DFT results

Task: estimate the PET-MAD-S 1.6+D3(BJ) (machine-learned potential) result for an atomically thin sheet of platinum ditelluride.
Answer: lowest Γ-point phonon frequency excluding acoustic modes (imaginary reported as negative) 115.8 cm-1

Task: estimate the DFT-PBE result for InGaAl2Sb4 (space group P-4m2).
Answer: lowest Γ-point phonon frequency excluding acoustic modes (imaginary reported as negative) 41.12 cm-1

Q: What does WC give for cuprite-type argentous oxide?
A: The lowest Γ-point phonon frequency excluding acoustic modes (imaginary reported as negative) is 44.71 cm-1.

Q: What does PET-OMat-S (machine-learned potential) give for hafnium monocarbide (space group #156)?
A: The lowest Γ-point phonon frequency excluding acoustic modes (imaginary reported as negative) is -162.4 cm-1.

Q: What does MACE-MPA-0 (machine-learned potential) give for an atomically thin sheet of vanadium(IV) telluride (at the lattice parameters of TaTe2)?
A: The lowest Γ-point phonon frequency excluding acoustic modes (imaginary reported as negative) is 87.64 cm-1.

Q: What does DFT-PBE give for ordered InP0.5Sb0.5 (space group #160) (remark: doubtful: differences from other cells or methods may come from unequal k-meshes, smearings or other settings)?
A: The lowest Γ-point phonon frequency excluding acoustic modes (imaginary reported as negative) is 40.62 cm-1.

Task: estimate the DFT (r2SCAN) result for Mg4S2SeTe (space group P3m1).
Answer: lowest Γ-point phonon frequency excluding acoustic modes (imaginary reported as negative) 38.80 cm-1

Q: What does vdW-DF give for ZrSnS4 (zirconium tin sulfide) (space group #10)?
A: The lowest Γ-point phonon frequency excluding acoustic modes (imaginary reported as negative) is 21.95 cm-1.

Q: What does EAM (force field) give for dhcp aluminium?
A: The lowest Γ-point phonon frequency excluding acoustic modes (imaginary reported as negative) is 75.39 cm-1.

Task: estimate the DFT-PBE result for ZrSiC2 (space group #186).
Answer: lowest Γ-point phonon frequency excluding acoustic modes (imaginary reported as negative) 46.81 cm-1

Q: What does PBE+D3(BJ) give for ordered In0.5Ga0.5S (space group #187)?
A: The lowest Γ-point phonon frequency excluding acoustic modes (imaginary reported as negative) is 18.09 cm-1.

Task: estimate the DFT-PBE result for antifluorite disodium telluride (uniaxial [111] strain of +2.4%).
Answer: lowest Γ-point phonon frequency excluding acoustic modes (imaginary reported as negative) 119.1 cm-1 and mean high-frequency relative permittivity 4.331

Q: What does DFT-PBE give for calcite-type ScBO3 (space group R-3c)?
A: The lowest Γ-point phonon frequency excluding acoustic modes (imaginary reported as negative) is 182.8 cm-1 and the mean high-frequency relative permittivity is 3.907.

Q: What does DFT-PBEsol give for ordered Zn0.5Hg0.5Se0.5Te0.5 (space group #156) (at the lattice parameters of CdHgSeTe)?
A: The lowest Γ-point phonon frequency excluding acoustic modes (imaginary reported as negative) is 33.92 cm-1.

Q: What does PBE+D3(BJ) give for Al2AsN (space group #123) (uniaxial [100] strain of -1.5%)?
A: The lowest Γ-point phonon frequency excluding acoustic modes (imaginary reported as negative) is -320.4 cm-1.

Task: estimate the DFT-PBEsol result for wurtzite indium(III) phosphide (space group #186) (+2% equibiaxial strain in (0001), other strain components zero).
Answer: lowest Γ-point phonon frequency excluding acoustic modes (imaginary reported as negative) 52.64 cm-1

Q: What does optB88-vdW give for the Li-Mg-Au-Sn compound LiMgAuSn (space group #216)?
A: The lowest Γ-point phonon frequency excluding acoustic modes (imaginary reported as negative) is 104.3 cm-1.

Task: estimate the MACE-MPA-0 (machine-learned potential) result for ordered Hg0.5Zn0.5S (space group #156).
Answer: lowest Γ-point phonon frequency excluding acoustic modes (imaginary reported as negative) 46.21 cm-1

Q: What does PET-OMat-S (machine-learned potential) give for Pb2Zn3S4Se (space group #44)?
A: The lowest Γ-point phonon frequency excluding acoustic modes (imaginary reported as negative) is -48.33 cm-1.

Task: estimate the PET-OMat-S (machine-learned potential) result for InBN2 (space group #156).
Answer: lowest Γ-point phonon frequency excluding acoustic modes (imaginary reported as negative) 169.1 cm-1

Q: What does DFT (LDA) give for Ge2ZrSnO6 (space group #225)?
A: The lowest Γ-point phonon frequency excluding acoustic modes (imaginary reported as negative) is -270.7 cm-1.

Q: What does PET-OMAD-S (machine-learned potential) give for HfTaC2 (hafnium tantalum carbide) (space group #166)?
A: The lowest Γ-point phonon frequency excluding acoustic modes (imaginary reported as negative) is 124.7 cm-1.

Task: estimate the SevenNet-l3i5 (machine-learned potential) result for an atomically thin sheet of InSbSe3.
Answer: lowest Γ-point phonon frequency excluding acoustic modes (imaginary reported as negative) 11.94 cm-1

Q: What does PET-OMAD-S (machine-learned potential) give for CuAu-ordered InGaP2 (space group P-4m2)?
A: The lowest Γ-point phonon frequency excluding acoustic modes (imaginary reported as negative) is 71.26 cm-1.